First-principles data

Formula & Space group & Theory & Calculated E_gap [eV] \\
\hline
Al₂W₃NbTa₂ & C2 & SCAN & 0.0 \\